Computed values

r²SCAN+rVV10//rev-vdW-DF2 predicts that (CH3)2NNH2* dissociating to CH3N(CH2)NH2* + H* on Ru(0001) at 3.1 Me-amd/nm² (1.59 nm² cell, Me-amd: N,N'-dimethylacetamidinate) (remark: the same calculation in rev-vdW-DF2 missed its lab check on clean surfaces' barriers; the clean surface's cell may differ in width) has a coverage-induced shift of the transition-state energy from its clean-surface value, both relative to the gas phase of 1.46 eV.